- awaruite (FeNi₃), (111)-oriented surface, 8.1 Å film: GGA-PBEsol (remark: doubtful) D(EF) 0.842 states/eV per atom, spin polarization near the Fermi level -66.96 %
- PtNiSi₂(010) surface in Pmn2₁, orthorhombic, 5.4 Å film: GGA-PBE D(EF) 0.689 states/eV per atom
- ZrTa(010) surface in Cmmm, orthorhombic, 7.2 Å film: GGA-PBE (remark: doubtful) D(EF) 1.690 states/eV per atom
- Ta₅Nb(100) surface in P2/m, monoclinic, 11.3 Å film: GGA-PBE D(EF) 1.119 states/eV per atom